Q: What does DFT (r2SCAN) give for Ga substituting for Ti in amorphous TiB₂ (mean across local environments, one per site) (remark: not checked against measurements; a learned potential made the glass; some hops end in hardly any well; sites were chosen for an easy hop of the host's atom)?
A: The barrier to hop into a neighbouring Ti vacancy is 0.78 eV.

Task: estimate the PBEsol on r²SCAN geometries result for Pd substituting for Ti in amorphous Ti₄₂Si₈N₅₀ (mean across local environments, one per site) (remark: not checked against measurements; a learned potential made the glass; sites were chosen for an easy hop of the host's atom).
Answer: barrier to hop into a neighbouring Ti vacancy 0.43 eV